With harmonic transition-state theory on RPBE//rev-vdW-DF2, we obtain for the reaction CCHCHCC* → CHCHC* + C2* on Al-terminated RuAl(100) a log10 of the forward rate coefficient in s⁻¹ at 200 °C of 3.0, a log10 of the forward rate coefficient in s⁻¹ at 300 °C of 4.9, a log10 of the forward rate coefficient in s⁻¹ at 400 °C of 6.2 and a 300 °C reverse rate constant per site at unit coverages, log10(k/s⁻¹) of 7.6.

Calculations on Ga substituting for Ta in θ-TaN (P-6m2, no. 187) with RPBE (remark: not checked against measurements) yield a lowest principal elastic dipole moment (positive sign: defect expands the lattice) of 0.0 eV, an intermediate principal elastic dipole component (sign convention: positive = expansive) of 0.0 eV and a largest eigenvalue of the defect force-dipole tensor (positive when the defect expands the lattice) of 6.1 eV.

With rev-vdW-DF2//r²SCAN+rVV10, we obtain for SiMe2(NMe2)2 adsorbed on hydroxylated anatase TiO2(001), with 4.7 terminal OH per nm² (coverage 0.78 per nm², reacted: SiC6H19N2 (with H from the surface, unbound)) (remark: not checked against measurements; the real surface's reconstruction is left out; other products may be lower) a reactive adsorption energy from the gas (negative if exothermic) of -1.32 eV.

Calculations on an O atom (bonded to 2 In and 2 Zn; 1.71 Å from the defect) at an O vacancy (charge +2; the missing O was bonded to 3 In and 1 Zn; nearest metals In at 1.8 Å, Zn at 2.2 Å, In at 2.4 Å, In at 2.6 Å and Zn at 3.3 Å) in amorphous InGaZnO4 generated with a cooling rate of 270 K/ps with DFT-r2SCAN (remark: not checked against measurements; a learned potential made the glass; includes a lasting rearrangement of the glass; without the cell's charged background, about 0.2 eV higher per unit of positive charge; with the core hole its sign may differ) yield an initial-state contribution to the O 1s binding energy shift from the average over O atoms in the defect-free film of 0.48 eV and an initial-state O 1s core-level binding energy shift relative to the same atom in the defect-free structure of 0.36 eV.

With rev-vdW-DF2//r²SCAN+rVV10, we obtain for the etch step Cl2(g) → Cl (on 1 Ga and 1 N) + Cl (on 1 Ga) (Cl2 breaking its Cl-Cl bond) on bare GaN(10-10) surface (lateral cell area of 0.99 nm²) (remark: not checked against measurements) an adsorption energy before reaction (negative if bound) of -0.83 eV and a ΔE_rxn (separated reactants → product) of -2.16 eV.

With rev-vdW-DF2, we obtain for the reaction Al(C2H5)2* + CuCl* → Al(C2H5)2Cl* + Cu* on Al-terminated θ-CuAl2(001) (remark: this method puts whole depositions too far uphill; the surface itself rearranges) a reaction energy at infinite separation of the adsorbed species of -0.30 eV.

Calculations on the gas-phase dissociative electron attachment e⁻ + iPrNH2 → iPr + NH2⁻ (parent molecule: isopropylamine) with ωB97M-V//ωB97X-D3(BJ) (remark: not checked against measurements) yield a thermochemical threshold at 0 K of 2.92 eV.

With HSE06-D3(BJ)//r²SCAN+rVV10, we obtain for the reaction CH3Cl(g) → CH3* + Cl* (dissociative adsorption; CH3 goes to the C atom and Cl to the Si atom) at an atom of a step's edge and a top atom bonded to it (bare C and bare Si) on otherwise H-covered 4H-SiC(0001) with bilayer steps (2.62 nm² cell) (remark: not checked against measurements) an adsorption energy before reaction (negative if bound) of -0.89 eV and a reaction energy ΔE, separated reactants → product of -3.87 eV.

With r²SCAN-D4//ωB97X-D3(BJ), we obtain for gaseous RuOF2 (name: difluorooxoruthenium) (remark: not checked against measurements) a vertical IE of 10.31 eV, a vertical EA of 1.97 eV, an electron affinity (adiabatic) of 2.44 eV and a vertical detachment energy of the anion of 2.54 eV.

Calculations on MoF6 adsorbed on a full inhibitor layer of 3-hexyne (bound by hexyne → C6H9* + ½ H2; 2.8 per nm²) on bare TiN(100) surface (lateral cell area: 1.78 nm²) with transition-state theory on rev-vdW-DF2//r²SCAN+rVV10 (remark: not checked against measurements; its electronic state is in doubt; with estimated vibrations) yield a molecular desorption activation energy from the local Arrhenius slope at 400 °C of 2.63 eV, a 250 °C rate constant for desorption as the intact molecule, as log10(k/s⁻¹) of -8.6, a 400 °C rate constant for desorption as the intact molecule, as log10(k/s⁻¹) of -2.9 and a 550 °C rate constant for desorption as the intact molecule, as log10(k/s⁻¹) of 0.7.

Calculations on the reaction O-H* + HfCp(NMe2)3 → O-Hf(C5H5)(NMe2)2* + HNMe2 (HfCp(NMe2)3 = (cyclopentadienyl)tris(dimethylamido)hafnium) at a full inhibitor layer of butylphosphonic acid (bound by BuPO3H2 + OH* → PC4H10O3* + H2O; 3.4 per nm²) on amorphous SiO2 with 4.1 OH/nm² (lateral cell area: 1.45 nm²) with r²SCAN+rVV10 (remark: not checked against measurements; from a constrained structure, not a true saddle; one patch of a glass that a learned potential made; the slab has a lower form; the true top may be higher) yield an energy of the transition state with respect to the separated reactants of 1.54 eV, a barrier height measured from the adsorbed state of 2.35 eV and an inhibitor-induced shift in transition-state energy (inhibited minus uninhibited surface, each at its best site) of 3.14 eV.

Calculations on the reaction aniline → aniline* (which only swaps a proton with the surface) on amorphous HfO2 with 6.7 OH per nm² (1.19 nm² cell, gas at 10 Pa) with transition-state theory on r²SCAN+rVV10 (remark: this method missed its lab check on sticking probabilities; one patch of a glass that a learned potential made; other bonds change too; the saddle may be that of another motion; the step only swaps a proton, and leaves the molecule whole; with estimated vibrations) yield a log10 of the backward rate constant (s⁻¹) at 250 °C of 2.0.